DFT results

1. Cs2O (P42/mnm): the relaxation of a second structure type (r2SCAN) computed functional's gap in the fluorite form 2.05 eV